Calculations on an In atom (bonded to 5 O and 1 H; to 5 O without the defect; 1.99 Å from the defect) at an O vacancy holding one H (charge +1; as H on metal; the missing O was bonded to 2 In and 1 Ga; nearest metals Ga at 1.8 Å, In at 2.0 Å, In at 2.4 Å, Zn at 3.2 Å and Zn at 3.3 Å) in a-InGaZnO₄ cooled at a rate of 3 × 10¹² K/s with HSE06 on r2SCAN geometries (remark: such values missed their lab check, which had only other elements; a learned potential made the glass) yield a quadrupole coupling C_Q of ¹¹⁵In of 280 MHz.
With transition-state theory on optB88-vdW//r2SCAN+rVV10, we obtain for the reaction O-[C3H9Si]* + MoO2Cl2 → O-MoOCl2(O[C3H9Si])* at a full inhibitor layer of (dimethylamino)trimethylsilane (bound by SiMe3(NMe2) + H* → SiC3H9* + C2H7N; 2.8 per nm²) on a-SiO₂ with a surface OH coverage of 4.1 per nm² (supercell area 1.45 nm², p_gas = 10 Pa) (remark: not checked against measurements; an unconfirmed saddle; one patch of a glass that a learned potential made; the product can fall back, so it assumes a further step that takes 1 s; the slab has a lower form; with estimated vibrations) a log10 of the net rate per site in s⁻¹, ignoring competing reactions (250 °C) of -11.0, a log10 of the net rate per site in s⁻¹, ignoring competing reactions (400 °C) of -11.6 and a log10 of the net rate per site in s⁻¹, ignoring competing reactions (550 °C) of -12.0.
With DFT-r2SCAN, we obtain for an O atom (bonded to 3 Ga; 2.99 Å from the defect) at an O vacancy holding two H (charge +2; as one H on metal and a hydroxyl; the missing O was bonded to 3 Ga; nearest metals Ga at 1.8 Å, Ga at 2.4 Å, Ga at 2.8 Å, Ga at 2.9 Å and Ga at 3.1 Å) in non-crystalline In–Ga–Zn oxide with [In]:[Ga]:[Zn] = 1:4:1 (remark: not checked against measurements; a learned potential made the glass; without the cell's charged background, about 0.2 eV higher per unit of positive charge; with the core hole its sign may differ) an initial-state O 1s binding-energy shift (relative to its element's mean in the defect-free film) of 0.04 eV and an initial-state O 1s binding-energy shift (relative to the same atom without the defect) of -0.11 eV.
Calculations on the gas-phase reaction YCp3(OH2) → YCp3 + H2O with r2SCAN-D4//PBE0-D3(BJ) (remark: not checked against measurements) yield a bond dissociation enthalpy at 298 K of 53.9 kJ/mol.
Calculations on P substituting for Ti at the (113) twin boundary in C54 TiSi2 (one solute atom per 0.72 nm², with a the shortest axis and c the longest) with DFT-r2SCAN (remark: not checked against measurements; the fracture surfaces are metastable) yield a Rice-Wang change in the work of separation per solute atom (negative if embrittling) (solute left where the cleavage finds it) of -0.95 eV, a change in the work of separation per area (solute left where the cleavage finds it) of -0.21 J/m² and a free-surface segregation energy from a substitutional site in bulk TiSi2 (negative if bound) (solute left where the cleavage finds it) of -3.42 eV.
Calculations on the reaction Ga(hfac)2* + F* → Ga vacancy + GaF(hfac)2(g) at a top Ga atom (originally bonded to 5 F) on 5-fold site on the GaF₃(011̄2) surface (lateral cell area of 2.01 nm²) with r2SCAN+rVV10 (remark: not checked against measurements; a state may be metastable) yield a desorption energy of the etch product of 4.09 eV.
Calculations on rutile TiO₂ with 2 In_Ti and 2 Li_i per 8-f.u. cell (lowest in energy of the configurations sampled, zero-stress C2 structure, undistorted rutile axes a ≤ b, monodomain at 0 K with strain held fixed) with DFT (LDA) (remark: the same calculation in r2SCAN+rVV10 missed its lab check; the cell is polar, so this may be a frozen ferroelectric's response; undoped rutile TiO2 comes out much too soft) yield a mean static permittivity of 50.5, a static permittivity along a of 38.0, a static permittivity along b of 41.2 and a static permittivity along c of 72.2.
Calculations on a free-standing Hf₀.₅Zr₀.₅O₂ slab (parent phase: polar orthorhombic Pca21, orientation: (011), cation layers: 10) ([001] polar axis, Hf and Zr on alternating atomic planes, pristine surfaces) with r2SCAN+rVV10 (remark: not checked against measurements; it may have no barrier to the lower form; only metastable) yield a mean bond length of O bound to 2 cations (at the polarization's positive face) of 2.00 Å, a mean Bader charge of O bound to 2 cations (at the polarization's positive face) of -1.26 e, a mean bond length of O bound to 3 cations (at the polarization's positive face) of 2.16 Å and a mean Bader charge of O bound to 3 cations (at the polarization's positive face) of -1.34 e.
Calculations on Mg-doped zinc-blende ZnO (66.7% of cations replaced) (unstressed, disorder represented by a single Mg₃₂Zn₁₆O₄₈ quasirandom cell) with DFT-PBEsol (remark: not checked against measurements) yield a lattice constant a of 4.561 Å.
With DFT-r2SCAN, we obtain for H interstitial in 4:2:3 (In:Ga:Zn) amorphous In-Ga-Zn oxide (charge -1, hydroxyl O bonded to Zn at 2.12 Å and In at 2.22 and 2.38 Å, next O at 1.88 Å from H) (remark: a learned potential made the glass; this method's wavenumbers just missed their lab check) a harmonic O-H stretch wavenumber of 3528 cm-1, a O-H bond length of 0.975 Å and a Bader charge of H of 0.60 e.
With LAK on r2SCAN geometries, we obtain for an O atom (bonded to 1 In and 3 Zn; 3.36 Å from the defect) at an O vacancy (charge 0; the missing O was bonded to 1 In and 3 Zn; nearest metals Zn at 1.5 Å, Zn at 1.7 Å, Zn at 1.8 Å, In at 2.3 Å and Zn at 3.3 Å) in non-crystalline In–Ga–Zn oxide with [In]:[Ga]:[Zn] = 1:1:4 (remark: such values missed their lab check; a learned potential made the glass) a quadrupole coupling C_Q of ¹⁷O of 1.80 MHz.
Calculations on MoOCl(OH)₃(H₂O)- + Cl- + H+ = MoOCl₂(OH)₂(H₂O)- + H₂O (aqueous) with r2SCAN-D4/SMD//B3LYP-D4 with no outer waters and a literature proton hydration energy (remark: not checked against measurements, and ωB97M-V/SMD's mean absolute error on binding constants is 8.1 log units) yield a log10 of the equilibrium constant at 25 °C of 9.6.
Calculations on Cu at a substitutional site (Cu(Si)) in diamond cubic Si (#227) (charge 0, spin 1/2, about Cs symmetry, nucleus: Si with 4 Si at 2.36 to 2.37 Å, 3.87 Å from the atom with the most spin, mean of 2 alike) with r2SCAN on HSE06 geometries (remark: not the lowest state that a search found; not HSE06's ground state; may be spin-contaminated; sensitive to the k-mesh; the isotropic part lacks core polarization) yield an isotropic ²⁹Si hyperfine coupling a of -12.8 MHz and an axial ²⁹Si hyperfine coupling b (A∥ = a + 2b) of -3.11 MHz.
Calculations on the ligand transfer O* + Hacac → O-H* + acac*, which hands acac to a top Hf atom (originally bonded to 6 O) on bare monoclinic HfO2(-111) (1.31 nm² cell) with rev-vdW-DF2//r2SCAN+rVV10 (remark: not checked against measurements) yield an adsorption energy before reaction (negative if bound) of -1.45 eV, a reaction energy (from the separated reactants to the product) of -2.15 eV and a reaction energy (from the separated reactants to the product, in the surface's lowest form found) of -2.39 eV.
With PBE0-D3(BJ)//ωB97X-D3(BJ), we obtain for the gas-phase dissociative ionization e⁻ + BMe3(AsH3) → BMe3⁺ + AsH3 + 2 e⁻ (remark: not checked against measurements) a thermochemical threshold energy at 0 K of 9.67 eV.
With transition-state theory on r2SCAN+rVV10, we obtain for the reaction Mo(CO)6 → Mo(CO)5* + CO at a full inhibitor layer of ethanol (bound by EtOH + OH* → C2H5O* + H2O; 5.4 per nm²), less one molecule per cell, on a-Al₂O₃ with a surface OH coverage of 7.2 per nm² (supercell area 1.11 nm², p_gas = 10 Pa) (remark: not checked against measurements; an unconfirmed saddle; one patch of a glass that a learned potential made; the slab has a lower form; with estimated vibrations) a log10 of the prefactor of the reaction from the adsorbed state in s⁻¹ (250 °C) of 13.1 and a log10 of the rate constant of the reaction from the adsorbed state in s⁻¹ (250 °C) of -18.6.
With r2SCAN with HSE06 band edges, we obtain for a Pd-on-Zr substitution (Pd(Zr)) in ferroelectric orthorhombic ZrO₂ (remark: such peaks were too low in GaN) an emission peak if radiative (hole capture at charge -2) of 1.67 eV.
Calculations on the gas-phase dissociative ionization e⁻ + B(vinyl) → B⁺ + C2H3 + 2 e⁻ with B2GP-PLYP-D3(BJ)//ωB97X-D3(BJ) (remark: not checked against measurements) yield a thermochemical threshold energy at 0 K of 12.67 eV.
Calculations on Si(CH₃)₂(N(C(CH₃)(NCH₃))(CH₃))(ads) on ruthenium (0001) with RPBE//rev-vdW-DF2 (remark: the same calculation in rev-vdW-DF2 missed its lab check) yield a formation energy (against CH4(g), NH3(g), SiH4(g) and H2(g)) of 5.42 eV.
With r2SCAN-D4//ωB97X-D3(BJ), we obtain for the gas-phase formation of Zn(CH₃)I and CH₄ from Zn(CH₃)₂ and HI by protonolysis (remark: the same calculation in ωB97M-V missed its lab check on activation energies) an activation enthalpy at 298 K (from separated reactants, singlet path) of 8.9 kJ/mol.
Calculations on MoI₄ (#36) with RPBE//rev-vdW-DF2 (remark: not checked against measurements; open d shells are described poorly without a U) yield a formation energy (from solid Mo and I₂ gas) of -0.12 eV per atom.
With a mean-field microkinetic model on r2SCAN+rVV10//rev-vdW-DF2 (worse than guessing on published processes), we obtain for thermal ALD of Ni2Si on Ni-terminated δ-Ni2Si(100) (axes b < a < c) from Ni(CH2CHCH2)2, then SiH4, then H2 (doses: 10 Pa for 2 s then 100 Pa for 10 s then 100 Pa for 10 s, with 5 s purges) (remark: this model missed its lab check; growth from the precursor alone may be false; the precursor already loosens a ligand as it lands; the model has no sink for the precursor's carbon, so any that stays limits growth; saturation is unsure, as dense layers rebuild the surface; unlimited, CVD-like growth from an endless supply of gas, off the film's composition, with solid C favoured; the amount may depend on the film's assumed reach) a net Ni growth per cycle (200 °C) of 46 atoms/nm², a net Si growth per cycle (200 °C) of 92 atoms/nm², a net Ni growth per cycle (300 °C) of 480 atoms/nm² and a net Si growth per cycle (300 °C) of 960 atoms/nm².
Calculations on an O atom (bonded to 1 In, 1 Ga and 2 Zn; 3.03 Å from the defect) at an O vacancy holding one H (charge -1; as H on metal; the missing O was bonded to 2 In and 1 Ga; nearest metals In at 1.4 Å, In at 1.8 Å, Ga at 2.3 Å, Zn at 3.4 Å and Zn at 3.4 Å) in non-crystalline In–Ga–Zn oxide with [In]:[Ga]:[Zn] = 1:3:2 with DFT-r2SCAN (remark: such values missed their lab check; a learned potential made the glass; metals trap two of the electrons, and in HSE06 such forms are almost never as stable as charge +1) yield a quadrupole coupling C_Q of ¹⁷O of -3.50 MHz and a field-gradient asymmetry η of 0.77.
With r2SCAN-D4//PBE0-D3(BJ), we obtain for the gas-phase reaction Hf(OtBu)4 → Hf(OH)(OtBu)3 + Me2C=CH2 (remark: not checked against measurements) a reaction enthalpy at 298 K of 74.5 kJ/mol.